DFT results

AgCu2PS4 (space group Pmn21, orthorhombic), neutral vacant Cu site by r²SCAN => vacancy-induced Δμ_tot 0.00 μB
Bi3InS6 (space group P21/m), neutral In vacancy by r²SCAN+rVV10 => vacancy-induced Δμ_tot 1 μB